paraelectric barium aluminate, biaxially strained by +1.2% in the (0001) plane
functional: HSE
computed band gap: 5.49 eV
expt.: unstrained BaAl2O4 (P63): band gap = 5.8 eV (approximate)

monoclinic Ti3SSe5 [Cm], with the lattice vectors of Sn3SSe5
functional: r²SCAN+D3(BJ)
computed band gap: 0.31 eV

tetragonal MnRu4Pb3 [I4/mmm], under biaxial strain of +1.6% in the (001) plane, other dimensions fixed
functional: HISS
computed band gap: 0.00 eV

rhombohedral Hg3MgSTe3 [R3m]
functional: PBE0-1/3
computed band gap: 1.20 eV

monoclinic LuNiF5 [C2/c]
functional: HSE
computed band gap: 6.09 eV

TiNb2PtCu6 [P4mm]
functional: LDA
computed band gap: 0.00 eV

YBr3 [Pmmn]
functional: GGA-PBEsol
computed band gap: 2.72 eV

orthorhombic Sc6IrCo5 [Cmmm], +1.5% uniaxial deformation along [001]
functional: PBEsol+DMFT
computed band gap: 0.00 eV